First-principles data

PBEsol gives TiMoRe2 (space group Fm-3m) (remark: doubtful: it includes the strain energy of another functional's geometry) a formation enthalpy of -0.28 eV atom⁻¹.

revPBE predicts that cadmium metastannate (space group C2/m) has a formation enthalpy of -1.17 eV atom⁻¹.

PET-MAD-S 1.6 (machine-learned potential) gives a free-standing 2D crystal of Sb₄As₃Br₃ (space group C2/m) (1-layer) (remark: doubtful: it includes the strain energy of another functional's geometry) a formation enthalpy of -0.18 eV atom⁻¹.

LDA gives chromium sulfide bromide (space group Pmmn) a formation enthalpy of -0.91 eV atom⁻¹.